At the DFT-r2SCAN level, Al3CoY3Si2 in P-62m, no. 189 shows a net magnetization of 0.0 μB per atom.

According to r2SCAN+rVV10, Sn8Si17O32S18 in R-3m has a net magnetization of 0.0 μB per atom.

According to r2SCAN+rVV10, BiPbO2Br in Cmcm, no. 63 has a net magnetization of 0.0 μB per atom.

At the r2SCAN+rVV10 level, VTcCl6 in P31c shows a net magnetization of 0.0 μB per atom.

According to DFT-r2SCAN, Ba4Mo9S22 in P-1 has a net magnetization of 0.0 μB per atom.

According to DFT-PBE, LaIr3Si2 in Imma has a net magnetization of 0.0 μB per atom.

At the r2SCAN+rVV10 level, CdBaSbF in P4/nmm, no. 129 shows a net magnetization of 0.0 μB per atom.

According to DFT-r2SCAN, Ir2MgCa2 in C2/c, no. 15 has a net magnetization of 0.1 μB per atom.

According to r2SCAN+rVV10, 1T-MnO2 in P-3m1 has a net magnetization of 1.0 μB per atom.

According to DFT-r2SCAN, BeTlCl4 in P-3, no. 147 has a net magnetization of 0.0 μB per atom.

At the r2SCAN+rVV10 level, SmBiPo in Pnma (remark: 4f moments left out) shows a net magnetization of 0.0 μB per atom.

According to r2SCAN+U, Fe3O4 in Pm, no. 6 has a net magnetization of 0.0 μB per atom. In the lab, Fe3O4 (magnetite) shows a saturation moment per atom of 0.581 μB (at saturation, towards absolute zero).

According to r2SCAN+U, LiCoF4 in Pnc2 has a net magnetization of 0.0 μB per atom.

At the DFT-r2SCAN level, ZnBiNaO4 in Pc, no. 7 shows a net magnetization of 0.0 μB per atom.

According to DFT-r2SCAN, Hf2NiS4 in C2/m, no. 12 has a net magnetization of 0.0 μB per atom.

According to r2SCAN+rVV10, Mg2In2Se5 in P-3m1 has a net magnetization of 0.0 μB per atom.

At the DFT-PBE level, Ir2SrP2 in P3121, no. 152 shows a net magnetization of 0.0 μB per atom.

At the DFT-PBE level, PdLuSi in Pnma, no. 62 shows a net magnetization of 0.0 μB per atom.

At the DFT (LDA) level, LiSb3O8 in C2/m shows a net magnetization of 0.0 μB per atom.

At the r2SCAN+rVV10 level, Rb2Te3 in Cmc21 shows a net magnetization of 0.0 μB per atom.

According to r2SCAN+rVV10, EuIBr in Pnma, no. 62 has a net magnetization of 2.3 μB per atom.

At the DFT-r2SCAN level, Ba2Ag(PO4)2 in C2/m shows a net magnetization of 0.0 μB per atom.

At the DFT-PBE level, Rh2ErSi in Pnma, no. 62 (remark: 4f moments left out) shows a net magnetization of 0.0 μB per atom.

At the DFT-PBEsol level, Cu2P2O7 in C2/m shows a net magnetization of 0.0 μB per atom.